First-principles data

r2SCAN meta-GGA gives SrPb3O4 [P-62c] a crystal density of 8.15 g/cm^3, an energy above the lowest-energy combination of other phases of 46 meV/atom and a cohesive energy (E_coh) of 4.33 eV atom⁻¹.

r2SCAN+rVV10 predicts that La2Al2Ge3 [C2/m] has a crystal density of 5.52 g/cm^3, an energy above the lowest-energy combination of other phases of 21 meV/atom, a cohesive energy (E_coh) of 4.71 eV atom⁻¹ and an electronic density of states at the Fermi level N(E_F) of 0.49 per eV per atom.

r2SCAN+rVV10 gives ZrTiTe4 [P2/m] a crystal density of 6.15 g/cm^3, an energy above the lowest-energy combination of other phases of 15 meV/atom, a cohesive energy (E_coh) of 4.39 eV atom⁻¹ and an electronic density of states at the Fermi level N(E_F) of 0.33 per eV per atom.

r2SCAN+D4 gives trigonal Ge₂Sb₂S₅ [#164] a crystal density of 4.55 g/cm^3 and an energy above the lowest-energy combination of other phases of 119 meV/atom.

rev-vdW-DF2 predicts that monoclinic Sn₂Te₅ [#12] has a crystal density of 6.01 g/cm^3, an energy above the lowest-energy combination of other phases of 85 meV/atom and an electronic density of states at the Fermi level N(E_F) of 0.03 per eV per atom.

r2SCAN meta-GGA gives trigonal Ni₁₅NbSi₂₄ [#156] a crystal density of 5.17 g/cm^3, an energy above the lowest-energy combination of other phases of 96 meV/atom, a cohesive energy (E_coh) of 5.03 eV atom⁻¹ and an electronic density of states at the Fermi level N(E_F) of 0.27 per eV per atom.

When Cu4Si (phase not stated) is measured, the density is 7.53 g/cm³. DFT (PBEsol) gives tetragonal Cu₄Si [#87] a crystal density of 8.18 g/cm^3, an energy above the lowest-energy combination of other phases of 22 meV/atom and an electronic density of states at the Fermi level N(E_F) of 0.26 per eV per atom.

Experiment gives Ga3ZnNi3 (Ia-3d) a density of 8.01 g/cm³ (Ga4Ni3 type, X-ray diffraction). r2SCAN meta-GGA predicts that cubic Ga₃ZnNi₃ [#230] has a crystal density of 8.25 g/cm^3, an energy above the lowest-energy combination of other phases of -14 meV/atom, a cohesive energy (E_coh) of 3.81 eV atom⁻¹ and an electronic density of states at the Fermi level N(E_F) of 0.33 per eV per atom.

r2SCAN meta-GGA gives Ta4Nb3Mo2 [P-1] a crystal density of 12.65 g/cm^3, an energy above the lowest-energy combination of other phases of 40 meV/atom, a cohesive energy (E_coh) of 6.96 eV atom⁻¹ and an electronic density of states at the Fermi level N(E_F) of 1.02 per eV per atom.

r2SCAN meta-GGA predicts that rhombohedral WMg₃O₆ [#148] has a crystal density of 5.40 g/cm^3, an energy above the lowest-energy combination of other phases of 33 meV/atom and a cohesive energy (E_coh) of 5.76 eV atom⁻¹.

r2SCAN meta-GGA predicts that cubic Ir₆Bi₄O₁₉ [#197] has a crystal density of 10.47 g/cm^3, an energy above the lowest-energy combination of other phases of 99 meV/atom, a cohesive energy (E_coh) of 4.61 eV atom⁻¹ and an electronic density of states at the Fermi level N(E_F) of 0.21 per eV per atom.

In the lab, Ni2B (I4/mcm) shows a density of 7.9 g/cm³ (298 K). DFT (PBEsol) gives tetragonal dinickel boride [#140] a crystal density of 8.36 g/cm^3, an energy above the lowest-energy combination of other phases of -25 meV/atom and an electronic density of states at the Fermi level N(E_F) of 0.60 per eV per atom.

r2SCAN meta-GGA predicts that V15Si8O52(AsO4) [R3] has a crystal density of 3.04 g/cm^3, an energy above the lowest-energy combination of other phases of 62 meV/atom and a cohesive energy (E_coh) of 5.89 eV atom⁻¹.

r2SCAN meta-GGA gives hexagonal Al₃NiY₃Ge₂ [#189] a crystal density of 5.28 g/cm^3, an energy above the lowest-energy combination of other phases of -15 meV/atom, a cohesive energy (E_coh) of 4.76 eV atom⁻¹ and an electronic density of states at the Fermi level N(E_F) of 0.46 per eV per atom.

r2SCAN meta-GGA predicts that Na2Fe2Ge2N [C2/m] has a crystal density of 4.56 g/cm^3, an energy above the lowest-energy combination of other phases of 94 meV/atom, a cohesive energy (E_coh) of 3.53 eV atom⁻¹ and an electronic density of states at the Fermi level N(E_F) of 0.19 per eV per atom.

r2SCAN meta-GGA gives SnGeO4 [P-421m] a crystal density of 6.63 g/cm^3, an energy above the lowest-energy combination of other phases of 41 meV/atom and a cohesive energy (E_coh) of 4.89 eV atom⁻¹.

r2SCAN meta-GGA gives orthorhombic Ba₅Ge₂N₆ [#19] a crystal density of 5.89 g/cm^3, an energy above the lowest-energy combination of other phases of 5 meV/atom and a cohesive energy (E_coh) of 4.31 eV atom⁻¹.

r2SCAN meta-GGA predicts that HgSb2O6 [P-31m] has a crystal density of 7.50 g/cm^3, an energy above the lowest-energy combination of other phases of -11 meV/atom and a cohesive energy (E_coh) of 3.79 eV atom⁻¹.

r2SCAN+rVV10 gives monoclinic SrSb₂P [#12] a crystal density of 5.17 g/cm^3, an energy above the lowest-energy combination of other phases of 94 meV/atom, a cohesive energy (E_coh) of 3.35 eV atom⁻¹ and an electronic density of states at the Fermi level N(E_F) of 0.13 per eV per atom.

r2SCAN meta-GGA predicts that tetragonal Cu₂CeGe₂ [#139] has a crystal density of 7.80 g/cm^3, an energy above the lowest-energy combination of other phases of -73 meV/atom, a cohesive energy (E_coh) of 4.47 eV atom⁻¹ and an electronic density of states at the Fermi level N(E_F) of 0.31 per eV per atom.

r2SCAN+rVV10 gives orthorhombic CuGeAsTe [#24] a crystal density of 5.86 g/cm^3, an energy above the lowest-energy combination of other phases of 43 meV/atom and a cohesive energy (E_coh) of 3.48 eV atom⁻¹.

r2SCAN meta-GGA gives orthorhombic Ir₂Y₅Te₂ [#64] a crystal density of 7.63 g/cm^3, an energy above the lowest-energy combination of other phases of 16 meV/atom, a cohesive energy (E_coh) of 5.57 eV atom⁻¹ and an electronic density of states at the Fermi level N(E_F) of 0.47 per eV per atom.

In the lab, K2WO4 (C2/m) shows a density of 4.208 g/cm³ (monoclinic). r2SCAN+rVV10 predicts that monoclinic potassium wolframate [#12] has a crystal density of 4.36 g/cm^3, an energy above the lowest-energy combination of other phases of -86 meV/atom and a cohesive energy (E_coh) of 5.46 eV atom⁻¹.

r2SCAN meta-GGA gives monoclinic Nb₂TiCdO₈ [#3] a crystal density of 5.58 g/cm^3, an energy above the lowest-energy combination of other phases of 38 meV/atom and a cohesive energy (E_coh) of 6.19 eV atom⁻¹.